First-principles data

Within RPBE//rev-vdW-DF2, SiH₂OC(CH₃)(CHC(CH₃)(O))(ad) on the (011) face of IrSi ending in a layer of Si (b axis shortest, c axis longest) (remark: the same calculation in rev-vdW-DF2 missed its lab check; some starts fell apart, so it may be short-lived) is found to have a formation energy ΔEf with respect to gaseous CH₄, H₂O, SiH₄ and H₂ of 4.29 eV.

Within r²SCAN+rVV10, the reaction SiH4(g) → SiH3* + H* (dissociative adsorption) at the two atoms of one dimer (bare Ge and bare Ge) on clean Si₀.₅Ge₀.₅(001)-(2×1) strained to Si (−2.0%) (surface cell area 2.36 nm²) (remark: one random arrangement of the alloy) is found to have a ZPE shift of the forward reaction barrier, from the adsorbed state of -0.03 eV, a zero-point correction to ETS, with the separated reactants as the zero of energy of 0.00 eV, a change in zero-point energy on adsorption, before reaction of 0.03 eV and a ZPE(product) − ZPE(separated reactants) of 0.04 eV.

Within ωB97M-V/C-PCM//B3LYP-D4 with no outer waters and a literature proton hydration energy, the ionization of [WO₂(C₂H₄NO₂)(OH)(H₂O)] in water to its conjugate base [WO₂(C₂H₄NO₂)(OH)₂]⁻ and H⁺ (ligand, in any protonation state: glycinate) (remark: the same calculation in ωB97M-V/SMD missed its lab check) is found to have a −log₁₀ Ka (T = 25 °C) of 0.0.

the gas-phase reaction MoO2Br2 + SiH3NHSiH3 → MoO2(N(SiH3)2)Br + HBr (second reactant: a molecular model of an imide bridge; surface modeled: silicon nitride) was studied in CCSD(T)//ωB97X-D3(BJ) (remark: not checked against measurements), where its enthalpy of reaction at 298 K equals 28.2 kJ/mol.

Within transition-state theory on r²SCAN+rVV10, the reaction Si-H + HF → Si-F + H2 of one molecule with one Si-H bond in Si₄₄N₆₂H₂₆ model of a-SiN:H with 20% hydrogen content (one typical site, r(Si–H) = 1.49 Å, CN of attacked Si = 1 H + 3 N, CN of leaving H = 1 Si) (remark: not checked against measurements; the glass is a bond-switching model; may be several orders of magnitude too high; no tunnelling or back reaction) is found to have a log10 of the first-order rate constant in s⁻¹ at 25 °C for a molecule adjacent to the bond of -18.1 and a log10 of the reaction rate per bond in s⁻¹ at 25 °C, in equilibrium with the gas at 1 bar of -18.1.

Within HSE06, free-standing GaTe monolayer with Zn at the Ga site (remark: such sites, shapes and spins missed their lab check) is found to have a spin magnetic moment per supercell, charge state -1 of 0.0 μB, a minimum Zn–Ga distance for defect charge -1 of 2.43 Å and a Bader charge on Zn (q = -1) of 0.47 e.

Within HSE06 on r²SCAN geometries, a Ga atom (neighbours O at 1.81, 1.85 and 1.90 Å; H at 1.62 Å; nearest metal Zn at 3.00 Å; 1.62 Å from the defect) at an O vacancy holding one H (charge 0; as H on metal; the missing O was bonded to 2 Ga and 1 Zn; nearest metals Zn at 1.8 Å, Ga at 1.9 Å, Ga at 2.1 Å, Zn at 3.4 Å and Ga at 3.5 Å) in amorphous gallium zinc oxide with an atomic Ga:Zn ratio of 1:1 (remark: a learned potential made the glass; this form is never the stable one in HSE06) is found to have a s-orbital spin population in the atom's PAW sphere of 0.022 electrons, a p spin population ρp inside the atom's PAW sphere of 0.028 electrons and a d spin density integrated over the atom's PAW sphere of 0.003 electrons.

the reaction of MoF₅ with HCl to form MoClF₄ and HF in the gas phase was studied in transition-state theory with Eckart tunneling on ωB97M-V//ωB97X-D3(BJ) (remark: this method missed its lab check on rates), where its log10 of the per-collision reaction probability at 100 °C in the high-pressure limit equals -5.1, its log10 of the per-collision reaction probability at 200 °C in the high-pressure limit equals -4.9, its log10 of the per-collision reaction probability at 300 °C in the high-pressure limit equals -4.8 and its log10 of the per-collision reaction probability at 400 °C in the high-pressure limit equals -4.6.